Calculated properties

Ru(Me-amd)2(CO)2 adsorbed on Al-terminated RuAl(100) precovered with 1.9 CH3CH(CH2)CH3 per nm², 1.61 nm² cell, Me-amd: N,N'-dimethylacetamidinate by optB88-vdW//rev-vdW-DF2 (remark: the same calculation in rev-vdW-DF2 missed its lab check on clean surfaces) => adsorption energy (negative if bound) -2.92 eV, change in adsorption energy from the clean surface (positive if weaker) -0.49 eV